First-principles data

MgRh3B (Amm2) / r²SCAN / average Bader charge of Mg 1.61 e / average Bader charge of Rh -0.58 e / average Bader charge of B 0.14 e
Ag3Ni2O4 (P6_3/mmc) / r²SCAN / average Bader charge of Ag 0.40 e / average Bader charge of Ni 1.42 e / average Bader charge of O -1.01 e
Ba3Rh2RuO9 (R3m) / r²SCAN / average Bader charge of Ba 1.64 e / average Bader charge of Rh 1.44 e / average Bader charge of Ru 1.98 e / average Bader charge of O -1.08 e
AgIn3 (Pm-3m) / r²SCAN / average Bader charge of Ag -0.56 e / average Bader charge of In 0.19 e
Rb2CeAc2O6 (C2/m) / r²SCAN / average Bader charge of Rb 0.83 e / average Bader charge of Ce 2.28 e / average Bader charge of Ac 2.20 e / average Bader charge of O -1.39 e
cuspidine-type Sr4Si2O7F2 / r²SCAN / average Bader charge of Sr 1.67 e / average Bader charge of Si 3.30 e / average Bader charge of O -1.65 e / average Bader charge of F -0.86 e
ZnFeO(AsO4) (P2_12_12_1) / r2SCAN+U / average Bader charge of Zn 1.38 e / average Bader charge of Fe 1.96 e / average Bader charge of As 2.84 e / average Bader charge of O -1.23 e
Rb3SrCd2F9 (P-3m1) / r²SCAN / average Bader charge of Rb 0.91 e / average Bader charge of Sr 1.69 e / average Bader charge of Cd 1.49 e / average Bader charge of F -0.82 e
La5Au4In (P4/mmm) / r²SCAN / average Bader charge of La 1.43 e / average Bader charge of Au -1.49 e / average Bader charge of In -1.18 e
MgHfCu2 (P4/mmm) / r²SCAN / average Bader charge of Mg 1.54 e / average Bader charge of Hf 1.34 e / average Bader charge of Cu -1.44 e
Lu2FeTiO6 (P-1) / r2SCAN+U / average Bader charge of Lu 2.20 e / average Bader charge of Fe 1.47 e / average Bader charge of Ti 2.37 e / average Bader charge of O -1.37 e
Ba2Sn3Bi4 (P-1) / r2SCAN+rVV10 / average Bader charge of Ba 1.24 e / average Bader charge of Sn -0.20 e / average Bader charge of Bi -0.48 e
Ba5SnBi2 (Pnma) / r2SCAN+rVV10 / average Bader charge of Ba 1.16 e / average Bader charge of Sn -2.07 e / average Bader charge of Bi -1.87 e
SnW2O8 (P2/c) / r²SCAN / average Bader charge of Sn 2.68 e / average Bader charge of W 3.09 e / average Bader charge of O -1.11 e
HfCoSi (Pnma) / r²SCAN / average Bader charge of Hf 1.61 e / average Bader charge of Co -0.75 e / average Bader charge of Si -0.86 e
Zr4Ag3Au (P4mm) / r²SCAN / average Bader charge of Zr 0.85 e / average Bader charge of Ag -0.72 e / average Bader charge of Au -1.24 e
RbTl2NpCl8 (P2/m) / r2SCAN+rVV10 / average Bader charge of Rb 0.88 e / average Bader charge of Tl 0.87 e / average Bader charge of Np 2.33 e / average Bader charge of Cl -0.62 e
NiMn3Cr8S16 (R3m) / r²SCAN / average Bader charge of Ni 0.83 e / average Bader charge of Mn 1.25 e / average Bader charge of Cr 1.42 e / average Bader charge of S -1.00 e
BiRuSe (P2_1/c) / r²SCAN / average Bader charge of Bi 0.43 e / average Bader charge of Ru 0.00 e / average Bader charge of Se -0.43 e
Fe3Rh13 (Amm2) / r²SCAN / average Bader charge of Fe 0.72 e / average Bader charge of Rh -0.17 e
C18H12Dy2O14 (P-1) / r2SCAN+rVV10 / average Bader charge of Dy 2.32 e / average Bader charge of H 0.27 e / average Bader charge of C 0.56 e / average Bader charge of O -1.28 e
Li2Ga7 (Cm) / r²SCAN / average Bader charge of Li 0.88 e / average Bader charge of Ga -0.25 e
NdYCu2O4 (P-3m1) / r²SCAN / average Bader charge of Nd 2.18 e / average Bader charge of Y 2.25 e / average Bader charge of Cu 0.53 e / average Bader charge of O -1.37 e
Sc3Mn2Ga6 (Pnma) / r²SCAN / average Bader charge of Sc 1.47 e / average Bader charge of Mn 0.06 e / average Bader charge of Ga -0.75 e